With HSE06 with 20% exact exchange, we obtain for KAuO2 (C2/c) (share: 20) an E<sub>g</sub> (HSE06, α = 20%) of 3.05 eV.